Task: estimate the r²SCAN result for orthorhombic Mg2Pd5Te (Pbam, No. 55).
Answer: electronic density of states at the Fermi level N(E_F) 0.44 per eV per atom

Task: estimate the r²SCAN result for tetragonal BaAu2InGe (P4/nmm, No. 129).
Answer: Fermi-level DOS including spin-orbit effects 0.43 per eV per atom

Q: What does r²SCAN give for orthorhombic Mg5PdAu6 (Immm, No. 71)?
A: The average QTAIM charge of Mg is 1.63 e, the average QTAIM charge of Pd is -0.27 e and the average QTAIM charge of Au is -1.31 e.

Task: estimate the r²SCAN result for rhombohedral Mg2Cu3Zn (R-3m, No. 166).
Answer: ρλ along the worst axis 9.19 ×10⁻¹⁶ Ω m²

Task: estimate the r²SCAN result for monoclinic Ca4AuIn (P21/m, No. 11).
Answer: ρλ along the worst axis 40.0 ×10⁻¹⁶ Ω m²

Q: What does r²SCAN give for monoclinic AgZrGe2O7 (C2, No. 5)?
A: The average spin moment m_s per Ag site including the moments it induces is 1 Bohr magnetons.

Task: estimate the r²SCAN+rVV10 result for triclinic C13H10F3N3O2 (P-1, No. 2).
Answer: density of states effective mass for electrons 3.4 mₑ, conduction band effective density of states N_c at 300 K 1.6e+20 cm⁻³, ΔE to next CB 0.01 eV, m_h* 11 mₑ, valence-band density-of-states effective mass 6.0 mₑ and N_V (300 K) 3.6e+20 cm⁻³

Task: estimate the r²SCAN result for trigonal Hf2ZrC3 (P-3m1, No. 164).
Answer: hafnium 5d occupation number per atom 2.8, zirconium 4d occupation number per atom 2.7, carbon 2p occupation number per atom 3.3 and occupied C 2p band center relative to the Fermi level -2.75 eV

Task: estimate the r²SCAN result for hexagonal Sc6MoBi2 (P-62m, No. 189).
Answer: ε_1 at 633 nm -0.03 and Im(ε) at 633 nm 19

Task: estimate the HSE06 result for SrMnF6 (R-3).
Answer: theoretical lowest direct bandgap 5.60 eV

Q: What does r²SCAN+rVV10 give for orthorhombic KSr2Cd2Sb3 (Pnma, No. 62)?
A: The electron effective mass m* is 0.27 mₑ.

Q: What does r²SCAN+rVV10 give for monoclinic Cs2NaBP2 (C2/m, No. 12)?
A: The E_above_hull is 0.0 meV/atom, the atomization energy per atom is 3.24 eV/atom and the mass density is 3.21 g cm⁻³.

Task: estimate the r²SCAN+rVV10 result for trigonal Ta2NbSe2S4 (P3m1, No. 156).
Answer: distance between the nearest tantalum and sulfur atoms 2.48 Å and distance between the nearest niobium and selenium atoms 2.59 Å

Q: What does r²SCAN+rVV10 give for monoclinic HgGa2Br8 (C2/c, No. 15)?
A: The distance between the nearest gallium and bromine atoms is 2.29 Å and the distance between the nearest mercury and bromine atoms is 2.74 Å.

Q: What does r²SCAN give for orthorhombic YbAg3Al2 (Cmmm, No. 65)?
A: The ytterbium 5d occupation number per atom is 1.9, the occupied Yb 5d band center relative to the Fermi level is -3.04 eV, the ytterbium 4f occupation number per atom is 13.7, the occupied Yb 4f band center relative to the Fermi level is -0.24 eV, the silver 4d occupation number per atom is 9.7 and the occupied Ag 4d band center relative to the Fermi level is -5.51 eV.

Q: What does r²SCAN+rVV10 give for Cu(CO)(HSO4) (P21/c)?
A: The V_zz at the Cu nucleus is -3.73 ×10²¹ V/m², the asymmetry parameter of the electric field gradient at Cu is 0.09, the magnitude of C_Q(Cu) is 19.9 MHz, the max. NQR freq. (Cu) is 9.94 MHz, the V_zz at the H nucleus is 2.81 ×10²¹ V/m² and the asymmetry parameter of the electric field gradient at H is 0.18.

Task: estimate the r²SCAN result for hexagonal Sc3RuIn3Sn2 (P-62m, No. 189).
Answer: wavelength of the reflectance dip 660 nm and minimum reflectance of the dip 45 %

Task: estimate the r²SCAN+rVV10 result for monoclinic LuInI6 (C2, No. 5).
Answer: valence-band density-of-states effective mass 1.7 mₑ, N_V (300 K) 5.6e+19 cm⁻³ and energy separation between the two highest valence bands 0.02 eV

Task: estimate the r²SCAN+U result for hexagonal BaMnSi3O9 (P-6c2, No. 188).
Answer: in-plane (ab) hole effective mass 7.9 mₑ and hole effective mass along c 1.7 mₑ

Task: estimate the r²SCAN result for La2O (P4/mmm).
Answer: interband imaginary permittivity ε″ at 0.5 eV 75, interband imaginary permittivity ε″ at 0.75 eV 37, interband imaginary permittivity ε″ at 1 eV 29, interband imaginary permittivity ε″ at 1.25 eV 32, interband imaginary permittivity ε″ at 1.5 eV 23 and interband imaginary permittivity ε″ at 2 eV 11

Task: estimate the r²SCAN result for ZrNbN (P4/nmm).
Answer: distance between the nearest niobium and nitrogen atoms 2.16 Å and distance between the nearest zirconium and nitrogen atoms 2.22 Å

Q: What does r²SCAN+U give for orthorhombic LiMn(HPO4)2 (P21212, No. 18)?
A: The m(Mn) is 3.37 Bohr magnetons.

Task: estimate the r²SCAN result for orthorhombic Ca2CuPdN2 (Pmmm, No. 47).
Answer: shear modulus G 50.1 GPa, Young's modulus of elasticity 129 GPa, Poisson ratio 0.29, mass density 4.85 g cm⁻³, bulk modulus −V(∂P/∂V) 95.2 GPa and universal anisotropy index A^U 1.5

Task: estimate the r²SCAN result for Zr2Nb3Ga4 (P21/c).
Answer: theoretical band gap 0.00 eV